Calculated properties

Ti2Si in I4/mcm; r2SCAN+D3(BJ)+SOC; volume 15.1 Å³/atom